* AlN (aluminum nitride), neutral Va$_{Al}$ center, supercell size: 48 atoms, chemical potential limit: Al-rich: MACE-MPA-0 (machine-learned potential) E$_{form}$ 7.87 eV
* Au$_2$In$_3$Sn in R3m, No. 160, neutral Va$_{In}$ center (site 3 of 3), 24-atom host supercell, chemical potentials taken from the elemental phases: PET-OMAD-S (machine-learned potential) E$_{form}$ 0.83 eV
* NaLiBa$_6$N$_2$ in P$\bar{6}$m2, No. 187, neutral Va$_{N}$ center, 30-atom host supercell, chemical potentials taken from the elemental phases: SevenNet-l3i5 (machine-learned potential) E$_{form}$ 1.57 eV
* Cu$_2$As in P4/nmm, No. 129, neutral Cu$_{i}$ center, supercell size: 24 atoms, chemical potential limit: Cu-rich: DFT (PBE) (remark: doubtful: it includes the strain energy of another functional's geometry) E$_{form}$ 1.36 eV
* Hg$_3$Zn$_3$Se$_3$Te$_2$S in P31m, No. 157, neutral Va$_{Se}$ center, 36-atom host supercell, chemical potentials taken from the elemental phases: DFT (PBE) E$_{form}$ 1.18 eV
* Si3C2 in R-3m, neutral C-on-Si antisite (next to 1 C), 40-atom cell, Si-rich: r²SCAN+rVV10 (remark: doubtful: it includes the strain energy of another functional's geometry) E$_{form}$ -0.37 eV
* GeSi$_2$N$_4$ in Cc, No. 9, neutral Li$_{i}$ center, 28-atom host supercell, chemical potentials taken from the elemental phases: revPBE (remark: doubtful: it includes the strain energy of another functional's geometry) E$_{form}$ 4.04 eV
* Mg2SnSiN4 in I-4, neutral N interstitial, 32-atom cell, from the pure elements: r2SCAN meta-GGA (remark: doubtful: it includes the strain energy of another functional's geometry) E$_{form}$ 3.71 eV
* Cd$_3$Hg$_2$Se$_2$Te$_3$ in Cm, No. 8, neutral Te$_{Se}$ center (next to 4 Cd), 30-atom host supercell, chemical potentials taken from the elemental phases: PET-OMat-S (machine-learned potential) E$_{form}$ 0.25 eV
* cubic Laves phase HfFe$_2$, neutral Va$_{Fe}$ center, supercell size: 24 atoms, chemical potential limit: Fe-rich: DFT (PBE) E$_{form}$ 2.99 eV
* Y2Sc2InN5 in C2/m, neutral Sc-on-Y antisite, 30-atom cell, from the pure elements: DFT-LDA (remark: doubtful: it includes the strain energy of another functional's geometry) E$_{form}$ -0.19 eV
* body-centered cubic lithium metal, neutral Li$_{i}$ center, 32-atom host supercell, chemical potentials taken from the elemental phases: WC (remark: doubtful: it includes the strain energy of another functional's geometry) E$_{form}$ 0.65 eV
* MgAl2S4 in Fd-3m, neutral Al-on-Mg antisite, 28-atom cell, from the pure elements: r2SCAN meta-GGA E$_{form}$ 2.22 eV
* TiW$_2$HfSi$_4$ in Pmm2, No. 25, neutral Ti$_{Hf}$ center, 32-atom host supercell, chemical potentials taken from the elemental phases: DFT-LDA E$_{form}$ -0.22 eV
* InGaAlSb$_3$ in P3m1, No. 156, neutral Sb$_{i}$ center, 24-atom host supercell, chemical potentials taken from the elemental phases: PET-OMAD-S+D3(BJ) (machine-learned potential) E$_{form}$ 1.83 eV
* LaLuCO in R3m, neutral Lu vacancy, 28-atom cell, from the pure elements: DFT (PBEsol) E$_{form}$ 5.76 eV